Calculated properties

Formula  System  Functional  Remark  In 1s BE shift (initial state only) vs. mean In BE of the defect-free film [eV]  ΔEB(In 1s, initial state) with respect to the same site in the defect-free cell [eV]
InGaZnO4 in the amorphous phase  In atom (bonded to 5 O; to 6 O without the defect; 2.44 Å from the defect) at an O vacancy (charge 0; the missing O was bonded to 2 In and 2 Zn; nearest metals In at 1.4 Å, Zn at 1.8 Å, In at 2.4 Å, Zn at 2.8 Å and In at 3.8 Å)  r²SCAN  not checked against measurements; a learned potential made the glass; with the core hole its sign may differ  -0.13  0.45